Crystal; System; Functional; Remark; Result
TiN(111), with a full layer of O in the places of the next N, and H on one O in three, carrying the product of O-H* + MoCp2H2 → O-MoH(C5H5)2* + H2; reaction MoH(C5H5)2* + H2 → MoH2(C5H5)2* + H* (with that H on an atom that held the fragment), 0.93 nm² cell, gas at 10 Pa; transition-state theory on rev-vdW-DF2//r2SCAN+rVV10; "not checked against measurements; a product has no bond to the surface, and might desorb; a structure isn't fully relaxed; other bonds change too; the precursor's own reaction is doubtful; the reference surface relaxed to a lower form"; log10 of the back-reaction rate constant in s⁻¹ at 250 °C -10.3
bare cubic TaN(100), distorted; "reaction Mo(PhEt)2 → C16H19Mo* + H* (by C-H scission, on the surface's metal atoms; Mo(PhEt)2 = bis(ethylbenzene)molybdenum), 1.54 nm² cell, gas at 10 Pa"; transition-state theory on optB88-vdW//r2SCAN+rVV10; "r2SCAN+rVV10 missed its lab check on sticking probabilities; a higher saddle may lie on the way; a structure isn't fully relaxed; its electronic state is in doubt; the ideal slab's distortion is peculiar to this cell"; "log10 of the back-reaction rate constant in s⁻¹ at 250 °C -2.0; log10 of the fraction of impinging molecules that react at 250 °C 0.0"
GaN(0001) slab in which three of every four top gallium atoms carry OH and the fourth carries H₂O; reaction O-H* + HfCl4 → O-HfCl3* + HCl, 1.05 nm² cell, gas at 10 Pa; transition-state theory on r2SCAN+rVV10; "this method missed its lab check on sticking probabilities; a lower path may exist; other bonds change too; the polar slab has an unscreened field; the slab has a lower form"; "log10 of the back-reaction rate constant in s⁻¹ at 250 °C 7.7; log10 of the fraction of impinging molecules that react at 250 °C 0.0"
clean copper (111) surface; "reaction Ru(dmpd)2 → C14H21Ru* + H* (by C-H scission; Ru(dmpd)2 = bis(2,4-dimethylpentadienyl)ruthenium) at a full inhibitor layer of aniline (bound by aniline → C6H6N* + ½ H2; 5.4 per nm²), less one molecule per cell,, 1.48 nm² cell, gas at 10 Pa"; transition-state theory on r2SCAN+rVV10; "not checked against measurements; a product has no bond to the surface, and might desorb; with estimated vibrations"; log10 of the back-reaction rate constant in s⁻¹ at 250 °C -5.5
clean tungsten (110) surface; "reaction [C4H9S]* + WCl5 → Cl* + [C4H9S]WCl4 at a full inhibitor layer of butanethiol (bound by BuSH → C4H9S* + ½ H2; 6.1 per nm²), 1.48 nm² cell, gas at 10 Pa"; transition-state theory on rev-vdW-DF2//r2SCAN+rVV10; "not checked against measurements; a higher saddle may lie on the way; an inhibitor lifts off the surface, over an unknown barrier; from a constrained structure, not a true saddle; includes a rearrangement of the surface; the top may be a constrained point on the way into the layer; with estimated vibrations"; "log10 of the back-reaction rate constant in s⁻¹ at 400 °C 8.8; log10 of the fraction of impinging molecules that react at 400 °C -18.5"
bare Ru(0001); "reaction C7H18NSi* + H2O → SiMe3(NEt2) + OH* at a full inhibitor layer of (diethylamino)trimethylsilane (bound by SiMe3(NEt2) → SiC7H18N* + ½ H2; 1.9 per nm²), 1.57 nm² cell, gas at 10 Pa"; transition-state theory on r2SCAN+rVV10; this method missed its lab check on layers' densities and losses; "log10 of the back-reaction rate constant in s⁻¹ at 250 °C 1.8; log10 of the fraction of impinging molecules that react at 250 °C -8.0"
amorphous Al2O3 with 7.2 F per nm²; reaction HfCl4 → HfCl3* + Cl*, 1.11 nm² cell, gas at 10 Pa; transition-state theory on r2SCAN+rVV10; "this method missed its lab check on sticking probabilities; an unconfirmed saddle; one patch of a glass that a learned potential made; the slab has a lower form; with estimated vibrations"; log10 of the back-reaction rate constant in s⁻¹ at 250 °C 8.6
clean molybdenum (110) surface; "reaction C6H17N2Si* → CH2* + C5H15N2Si* at a full inhibitor layer of bis(dimethylamino)dimethylsilane (bound by SiMe2(NMe2)2 → SiC6H17N2* + ½ H2; 2.0 per nm²), 1.54 nm² cell"; transition-state theory on r2SCAN+rVV10; "this method missed its lab check on layers' densities and losses; the products may lie far above their lowest places; with estimated vibrations"; log10 of the back-reaction rate constant in s⁻¹ at 250 °C 7.2
clean cobalt (0001) surface; "reaction [C4H9O3P]H* + MoCl5 → [C4H9O3P]MoCl4* + HCl at a full inhibitor layer of butylphosphonic acid (bound by BuPO3H2 → PC4H10O3* + ½ H2; 5.4 per nm²), less one molecule per cell,, 1.47 nm² cell, gas at 10 Pa"; transition-state theory on optB88-vdW//r2SCAN+rVV10; "not checked against measurements; an upper limit; each molecule is taken to wait as the bound ion; from a constrained structure, not a true saddle; its electronic state is in doubt; the top may be a constrained point on the way into the layer; with estimated vibrations"; log10 of the back-reaction rate constant in s⁻¹ at 400 °C 7.3
amorphous HfO₂ surface bearing 6.7 OH groups per nm²; reaction O-H* + Y(MeCp)3 → O-Y(MeCp)2* + MeCpH (Y(MeCp)3 = tris(methylcyclopentadienyl)yttrium), 1.19 nm² cell, gas at 10 Pa; transition-state theory on ωB97M-V//r2SCAN+rVV10; "r2SCAN+rVV10 missed its lab check on sticking probabilities; a lower path may exist; one patch of a glass that a learned potential made"; "log10 of the back-reaction rate constant in s⁻¹ at 250 °C 7.9; log10 of the fraction of impinging molecules that react at 250 °C -0.1"
hydroxylated monoclinic ZrO2(-111), with 4.5 bridging OH per nm², carrying the product of O-H* + Mo(NMe2)4 → O-Mo(NMe2)3* + HNMe2; reaction Mo(NMe2)3* + H2 → MoH(NMe2)2* + HNMe2 (with further changes of bonds), 1.33 nm² cell, gas at 10 Pa; transition-state theory on rev-vdW-DF2//r2SCAN+rVV10; "not checked against measurements; a barrierless path may exist; a structure isn't fully relaxed; the precursor's own reaction is doubtful"; log10 of the back-reaction rate constant in s⁻¹ at 250 °C 8.1
β-Si3N4(0001) with 6.0 OH and 6.0 NH per nm², carrying the product of O-H* + RuCpEt(CO)2 → O-Ru(C5H5)(CO)2* + C2H6; reaction Ru(C5H5)(CO)2* + H2 → RuH(C5H5)(CO)2* + H* (with that H on an atom that held the fragment), 1.50 nm² cell, gas at 10 Pa; transition-state theory on rev-vdW-DF2//r2SCAN+rVV10; "not checked against measurements; a product has no bond to the surface, and might desorb; other bonds change too; the slab has a lower form"; log10 of the back-reaction rate constant in s⁻¹ at 250 °C -3.8
amorphous InGaZnO₄ surface bearing 6.9 OH groups per nm²; reaction O-H* + MoF6 → O-MoF5* + HF (with that O pulled off the surface in the product's settled form), 1.16 nm² cell, gas at 10 Pa; transition-state theory on rev-vdW-DF2//r2SCAN+rVV10; "this method missed its lab check on sticking probabilities; a lower, reacted state exists; one patch of a glass that a learned potential made; other bonds change too; the slab has a lower form; with estimated vibrations"; "log10 of the back-reaction rate constant in s⁻¹ at 250 °C 7.5; log10 of the fraction of impinging molecules that react at 250 °C 0.0"
pristine C54-TiSi₂(001); "reaction C6H6N* + H2 → aniline + H* at a full inhibitor layer of aniline (bound by aniline → C6H6N* + H*; 4.5 per nm²), 1.57 nm² cell, gas at 10 Pa"; transition-state theory on r2SCAN+rVV10; "this method missed its lab check on layers' densities and losses; other bonds change too; the slab has a lower form"; "log10 of the back-reaction rate constant in s⁻¹ at 250 °C 3.2; Ea for desorption of the gaseous product (Arrhenius, 250 °C) 1.62 eV; log10(ν_des / s⁻¹) of the gaseous product at 250 °C 18.1; log10 of the rate coefficient for desorption of the gaseous product in s⁻¹ at 250 °C 2.5"